r²SCAN run on PdNiIn4 (Fmmm), Zn-for-In substitution (Zn_In), sublattice concentration 1/16 finished: DOS within ~0.4 eV of EF = 0.419 states/eV per atom
PBEsol run on rock-salt hafnium(IV) carbide finished: DOS within ~0.4 eV of EF = 0.142 states/eV per atom
r2SCAN+rVV10 run on V2Cr3 (I4/mmm) finished: DOS within ~0.4 eV of EF = 0.733 states/eV per atom
HSE06 run on Ca2PtAl3 (P63/mmc), neutral B interstitial (B_i), 36-site supercell finished: DOS within ~0.4 eV of EF = 0.256 states/eV per atom
mBEEF run on Ti5Ta2Pd (Fmm2) finished: DOS within ~0.4 eV of EF = 1.298 states/eV per atom
SG4 run on Sr2AuZn4Al3 (P-4m2) finished: DOS within ~0.4 eV of EF = 0.431 states/eV per atom
HISS run on Mg4Au3In (R-3m) finished: DOS within ~0.4 eV of EF = 0.240 states/eV per atom
TM run on ScAu4Zn3 (P4/mmm) finished: DOS within ~0.4 eV of EF = 0.361 states/eV per atom
optB88-vdW run on L12 TiCo3 finished: DOS within ~0.4 eV of EF = 1.375 states/eV per atom, degree of spin polarisation around EF = -0.38 %, highest spin moment of any atom = 0.006 μ_B
r2SCAN+rVV10 run on TiNi3Si4 (Pm) finished: DOS within ~0.4 eV of EF = 0.494 states/eV per atom
PBEsol run on CaCu4SbAs (Cmmm) finished: DOS within ~0.4 eV of EF = 0.246 states/eV per atom, formation energy referenced to the P42/mnm phases of CaCu4Sb2 and CaCu4As2 = 11.82 meV/atom
vdW-DF3-opt2 run on Ba2Au3Ge (Pmm2) finished: DOS within ~0.4 eV of EF = 0.553 states/eV per atom
PBEsol run on MnSbTe, 2D form finished: DOS within ~0.4 eV of EF = 0.546 states/eV per atom, degree of spin polarisation around EF = -12.84 %, highest spin moment of any atom = 2.655 μ_B
r²SCAN run on NbSn2S4Se2 (C2/m) finished: DOS within ~0.4 eV of EF = 0.288 states/eV per atom
r2SCAN+rVV10 run on HfZrSbAs (P-6m2), neutral Hf vacancy, 32-atom cell finished: DOS within ~0.4 eV of EF = 0.413 states/eV per atom
PBEsol run on Nb3Ir (Pm-3n), Sb substituting for Nb, 1 in 24 finished: DOS within ~0.4 eV of EF = 0.751 states/eV per atom
HSE06 run on La2Ag3Cu2 (C2/m) finished: DOS within ~0.4 eV of EF = 0.507 states/eV per atom
PBEsol run on V3S4 (P63/m), P substituting for S (4-fold site), 1 in 16 finished: DOS within ~0.4 eV of EF = 0.582 states/eV per atom
HSEsol run on Ti2Rh (I4/mmm), Ta substituting for Ti, 1 in 18 finished: DOS within ~0.4 eV of EF = 0.328 states/eV per atom
PBEsol run on BaCu3S3 (R-3), I-for-S substitution (I_S), sublattice concentration 1/12 (remark: doubtful: the average over energy may be far from the value at the Fermi level itself, and can even change the other way) finished: DOS within ~0.4 eV of EF = 0.511 states/eV per atom
WC run on La2Au4Al3Si (P-4m2), Pt substituting for Au (site 1 of 3), 1 in 16 finished: DOS within ~0.4 eV of EF = 0.516 states/eV per atom
PBEsol run on Mg2CrFeAl2O8 (Imm2) (remark: not the ground state) finished: DOS within ~0.4 eV of EF = 0.361 states/eV per atom, degree of spin polarisation around EF = -5.53 %, isotropic shear modulus μ (Hill approximation) = 66.25 GPa, Young's modulus (Voigt–Reuss–Hill average) = 177.6 GPa, maximum zone-centre phonon frequency ω_max of the modelled cell = 722.2 cm⁻¹, highest spin moment of any atom = 3.606 μ_B
r2SCAN+SOC run on Y3Ir2Pd (Cmmm) finished: DOS within ~0.4 eV of EF = 0.431 states/eV per atom
HSE06 run on Ba8IrO2 (P-1) finished: DOS within ~0.4 eV of EF = 0.713 states/eV per atom